Computed values

compound; space group; method; remark; bulk modulus divided by modulus of rigidity; speed of sound (longitudinal) [km/s]; transverse speed of sound [km/s]; mean sound velocity vm [km/s]; TD [K]; minimum lattice thermal conductivity κ_min [W m⁻¹ K⁻¹]
C18H26CuN4O8S2; P-1; r2SCAN+rVV10; -; 2.53; 4.17; 2.12; 2.37; 341; 1.1
HfZr9In2; P4/mmm; r2SCAN meta-GGA; metallic, and in good metals electrons carry most of the heat; 2.00; 4.67; 2.56; 2.85; 300; 0.68
La3Ir4Si4; Immm; r2SCAN meta-GGA; metallic, and in good metals electrons carry most of the heat; 2.35; 4.76; 2.48; 2.77; 306; 0.74
Nb2Fe3Ir; R-3m; r2SCAN meta-GGA; metallic, and in good metals electrons carry most of the heat; 2.40; 5.38; 2.79; 3.12; 382; 1.0
TaVMn2; P4/mmm; r2SCAN meta-GGA; metallic, and in good metals electrons carry most of the heat; 2.02; 6.18; 3.37; 3.76; 477; 1.3
AmIF; P4/nmm; r2SCAN+rVV10; -; 1.60; 2.36; 1.38; 1.53; 155; 0.33
Ni5AuGa4; P4/mmm; r2SCAN meta-GGA; metallic, and in good metals electrons carry most of the heat; 3.77; 4.82; 2.13; 2.41; 310; 0.95
LiVO2(TeO3); P212121; r2SCAN meta-GGA; -; 1.33; 4.29; 2.63; 2.90; 370; 0.97
RuO2F; Pnna; r2SCAN meta-GGA; -; 2.02; 4.33; 2.36; 2.64; 331; 0.90
PdGeSb; P21/c; r2SCAN meta-GGA; metallic, and in good metals electrons carry most of the heat; 2.16; 4.49; 2.40; 2.68; 292; 0.69
La4AgTe2Se; P2/m; r2SCAN+rVV10; metallic, and in good metals electrons carry most of the heat; 2.42; 3.76; 1.94; 2.17; 205; 0.43
HfRuIrAl; F-43m; r2SCAN meta-GGA; -; 1.76; 5.46; 3.11; 3.45; 415; 1.1
TiCo4Cu; F-43m; r2SCAN meta-GGA; metallic, and in good metals electrons carry most of the heat; 2.75; 5.73; 2.83; 3.18; 413; 1.2
C19H12CoN4O4; Cc; r2SCAN+rVV10; -; 2.44; 4.20; 2.16; 2.42; 335; 1.0
BAsSe4; I-4; r2SCAN+rVV10; -; 1.60; 3.46; 2.02; 2.24; 232; 0.50
Ba3AgAu2; Cmmm; r2SCAN meta-GGA; metallic, and in good metals electrons carry most of the heat; 2.41; 2.55; 1.32; 1.48; 138; 0.29